Calculated properties

At the vdW-DF3-opt2 level, rhombohedral K₃Ag₃Sb₂ (space group R-3m) shows an elastic modulus C44 of 12.38 GPa, a Poisson's ratio (Voigt–Reuss–Hill average) of 0.284, a polycrystalline longitudinal sound velocity of 2.853 km/s, a polycrystalline transverse sound velocity of 1.566 km/s and a Debye temperature Θ_D from the average sound velocity of 167.1 K.
At the DFT (r2SCAN) level, an arsenic dopant on a sulfur site (next to 1 Mn and 2 Ti) in monoclinic TiMnS₄ (space group P2/m) (1 in 24) shows a density of electronic states g(E) within roughly 0.4 eV on either side of the Fermi level of 0.239 states/eV per atom, a spin polarisation in the vicinity of the Fermi level of 30.02 %, a net spin magnetisation per cell of 17.1 μ_B and a maximum site-projected spin moment of 3.051 μ_B.
According to hybrid DFT (HSE06), a neutral missing phosphorus atom in monoclinic Y₄AsP₂ (space group P2₁/m) (28-atom cell, from the pure elements) (remark: doubtful: it includes the strain energy of another functional's geometry) has a formation enthalpy of 4.2 eV.
According to hybrid DFT (HSE06), a gallium dopant on a zinc site in rhombohedral La₂PdZnO₆ (space group R-3) (1 in 4) has a calculated widest band gap in the vicinity of the Fermi level of 2.225 eV and a calculated occupied-unoccupied gap of 0.000 eV.
At the WC level, tetragonal Mg₂PtSn (space group P4/mmm) (remark: doubtful: it includes the strain energy of another functional's geometry) shows a formation enthalpy of -0.5 eV per atom.
According to DFT (LDA), a (010)-oriented monoclinic B₃PAsSb surface (space group Cm) (8.5 Å film) (remark: doubtful: it includes the strain energy of another functional's geometry) has a surface energy γ of 1.7 J/m^2.
At the SevenNet-0+D3(BJ) (machine-learned potential) level, monoclinic ordered Sn₀.₅Ge₀.₅SSe (space group Cm) shows an average volume per atom of 23 A^3/atom.
According to HSEsol, orthorhombic Ti₅WGe₂Si₂ (space group Cmmm) has a calculated VBM–CBM gap of 0.0 eV.